Calculated properties

- Si(110), with one H on each top Si atom, then modified (added HCl: 4.8 per nm²), recoil ejection of Cl from the surface, kick along the outward normal to the Cl atom, which has 1 Cl-Si bond to the surface and is outermost, 1.25 nm² cell at 0 K, one trajectory after a recoil of 4.766 eV: r2SCAN molecular dynamics angle of its flight from the normal (as the Cl(SiH2) comes clear) 56 degrees, kinetic energy of its lateral motion (as the Cl(SiH2) comes clear) 0.21 eV, kinetic energy of its rotation and vibration (as the Cl(SiH2) comes clear) 0.78 eV, kinetic energy of the slab (as the Cl(SiH2) comes clear) 0.57 eV, largest displacement in the slab (as the Cl(SiH2) comes clear) 0.69 Å
- rearranged form of bare monoclinic HfO2(001), then modified (O replaced by 2 F: 0.9 per nm²), recoil ejection of HfF from the surface, kick along the outward normal to the group HfF as a whole with ligands that it shared with its neighbours, which has 5 Hf-O and 1 F-Hf bonds to the surface and whose Hf lies 1.20 Å below the highest atom, 1.06 nm² cell at 0 K, one trajectory after a recoil of 18.98 eV: r2SCAN molecular dynamics angle of its flight from the normal (as the HfFO2 comes clear) 36 degrees, kinetic energy of its lateral motion (as the HfFO2 comes clear) 0.76 eV, kinetic energy of its rotation and vibration (as the HfFO2 comes clear) 1.31 eV, kinetic energy of the slab (as the HfFO2 comes clear) 1.63 eV, largest displacement in the slab (as the HfFO2 comes clear) 1.13 Å
- clean β-Si3N4 (0001) surface after reconstruction, recoil ejection of Si from the surface, one trajectory with 17.81 eV imparted along the outward normal to Si lying 0.66 Å below the uppermost atom and held to the surface by 3 Si-N bonds, 1.50 nm² surface cell at 0 K: r2SCAN molecular dynamics angle of its flight from the normal (as the SiN comes clear) 46 degrees, kinetic energy of its lateral motion (as the SiN comes clear) 1.58 eV, kinetic energy of its rotation and vibration (as the SiN comes clear) 2.18 eV, kinetic energy of the slab (as the SiN comes clear) 1.00 eV, largest displacement in the slab (as the SiN comes clear) 0.47 Å
- α-quartz SiO2 (0001) face, 9.7 geminal silanols per square nanometre, after adding 4.2 HCl units per square nanometre, recoil ejection of Cl from the surface, kick along the outward normal to the Cl atom, which has no covalent bonds to the surface and lies 1.03 Å below the highest atom, 1.44 nm² cell at 0 K, one trajectory after a recoil of 2.07 eV: r2SCAN molecular dynamics (remark: may be off, as the trajectory didn't conserve energy well) angle of its flight from the normal (as the HCl comes clear) 44 degrees, kinetic energy of its lateral motion (as the HCl comes clear) 0.15 eV, kinetic energy of its rotation and vibration (as the HCl comes clear) 0.00 eV, kinetic energy of the slab (as the HCl comes clear) 0.45 eV, largest displacement in the slab (as the HCl comes clear) 3.93 Å